DFT results

harmonic transition-state theory on r²SCAN+rVV10//rev-vdW-DF2 run on elementary step CH₂C(O)CHCCH* → CH₂CCHCCH* + O* over Al/Ir-terminated IrAl(110) with 11.7 Al adatoms per nm², 1.02 nm² cell (remark: the same calculation in rev-vdW-DF2 missed its lab check on clean surfaces' barriers; the surface itself rearranges; an adsorbed state may be short-lived) finished: log10 of the reverse reaction rate per site in s⁻¹ at unit coverages and 300 °C = -5.5
DFT (PBEsol) run on a 2-atom Nb cluster on monolayer WS2, unreacted with the surface (remark: the same calculation in r2SCAN+rVV10 missed its lab check) finished: heaped or upright minus flat-lying energy difference = 1.42 eV
ωB97M-V//ωB97X-D3(BJ) run on dipolar dissociation (DD) of an isolated ZrCl₃(NiPr₂) molecule by electron impact to give ZrCl₃⁻ and isomerized NiPr₂⁺ (remark: not checked against measurements; a ground state's spin is unsure) finished: minimum energy thermochemically required for the reaction at 0 K = 7.12 eV
r²SCAN ΔSCF on r²SCAN+rVV10 geometries run on clean β-Si₃N₄(10-10) surface, C atom (bonded to 2 H, C and O) of intact adsorbed EtOH, coverage 0.76 per nm² (remark: not checked against measurements; a bond of the surface opens; less sure, as electrons probably drifted into a level that the hole pulls down) finished: C 1s CLS relative to the free EtOH molecule, C bound to 2 H, O and C = 1.61 eV, final-state (screening) part of the C 1s shift (relative to C bonded to 2 H, O and C in gaseous EtOH) = -1.25 eV
DFT (LDA) run on antipolar Pbca phase of ZrO₂ with La substituted on 6.25% of the cation sites and 1.56% of the O sites vacant for charge compensation, clamped to the polar phase's (111) plane at -1% biaxial strain, in its own lowest orientation, one quasi-random Zr30La2O63 cell (remark: not checked against measurements) finished: energy relative to the polar o-phase (Pca2_1) film = -5.3 meV per formula unit
DD-PBE0 on HSE06 geometries run on hexagonal GaN, fluorine–fluorine defect pair (FN–FN), charge +1, spin 1/2, about C1 symmetry, nucleus: Ga with 3 N at 1.93 to 1.96 Å, 3.09 Å from the atom with the most spin (remark: this charge is never the stable one) finished: ⁶⁹Ga quadrupole coupling constant = 47.7 MHz, spin-up minus spin-down electron count in the atom's Voronoi cell = 0.131 electrons
ωB97X-D3(BJ) run on transition state for the gas-phase protolysis reaction Al(C₂H₅)(CH₃O)₂ + CH₃OH → Al(CH₃O)₃ + C₂H₆, singlet path finished: modulus of the imaginary frequency ω‡ = 1289 cm^-1, Al···H separation in the additional bonding contact between the reactants = 1.79 Å, bond order (Mayer) of the additional Al···H bonding interaction between the reactants = 0.14, Σq_Hirshfeld (atoms of reactant 1) = -0.05 e
DFT (r2SCAN) run on hydroxylated monoclinic HfO2(-111), with 2.3 terminal OH and 2.3 bridging OH per nm², after 3.1 exchanges per nm² of OH for Cl, one impact of a neutral 50 eV Ar atom, incident along the normal, aimed at a point 0.1 Å from the highest Hf atom, on a line that passes 1.87 Å from O at the top and 0.10 Å from Hf 1.0 Å below the top, slab at 0 K (remark: not checked against measurements; the pseudopotentials make the closest collision's repulsion too high; one trajectory, not a mean; too near zero to tell its sign) finished: lasting change in total energy on going from the undisturbed target and free incident particle to the relaxed target plus any departed particles at rest = 0.12 eV
HSE06 on r²SCAN geometries run on amorphous gallium-zinc oxide (5:1 Ga:Zn), Ga atom (bonded to 5 O; 3.58 Å from the defect) at an O vacancy (charge 0; the missing O was bonded to 3 Ga; nearest metals Ga at 1.5 Å, Ga at 1.6 Å, Ga at 2.1 Å, Ga at 3.6 Å and Ga at 3.7 Å) (remark: such values missed their lab check; a learned potential made the glass) finished: quadrupole interaction constant C_Q of the ⁷¹Ga nucleus = -22.9 MHz
DFT (r2SCAN) run on anatase (TiO₂), substitutional cobalt impurity at the titanium site (CoTi), net spin 4 μB at charge -1 and 3 μB at charge -2 (remark: a real capture probably passes through an excited state; the host also self-traps holes; from an extrapolated curve; such barriers missed their lab check, and real ones can be far lower) finished: classical barrier for hole capture at charge state -2 (configuration-coordinate diagram) = 0.52 eV
r²SCAN molecular dynamics run on dimerized Si(100) (2×1) with a single Cl chemisorbed on every dimer atom, one impact of a neutral 25 eV Xe atom, incident along the normal, on a line that passes 1.91 Å from Si 1.2 Å below the top and 0.14 Å from Si 2.5 Å below the top, slab at 0 K (remark: one trajectory, not a mean) finished: max. Xe depth relative to the highest host atom (positive below, negative above) = 3.53 Å, projectile–Cl distance of closest approach = 2.76 Å, projectile–Si distance of closest approach = 2.20 Å, largest kinetic energy acquired by a recoiling Si atom of the target = 4.10 eV, largest kinetic energy acquired by a recoiling Cl atom of the target = 0.76 eV
harmonic transition-state theory on r²SCAN+rVV10//rev-vdW-DF2 run on dissociation of adsorbed CH₄ into adsorbed CH₃ and adsorbed H on the Al-terminated (110) surface of Al₃Ti precovered with 8.6 CH₃ per nm², 1.4 nm² cell (remark: the same calculation in rev-vdW-DF2 missed its lab check on clean surfaces' barriers; the surface itself rearranges; the layer rearranges into a lower form than its reference; an adsorbed state may be short-lived; the layer has a lower arrangement that the search missed; counts from the reactant's rearranged layer; the top may be too high, as its layer is in a higher form than the reactant's; the layer is metastable) finished: 200 °C forward rate constant, log10(k/s⁻¹) = -18.1, 300 °C forward rate constant, log10(k/s⁻¹) = -13.2, 400 °C forward rate constant, log10(k/s⁻¹) = -9.8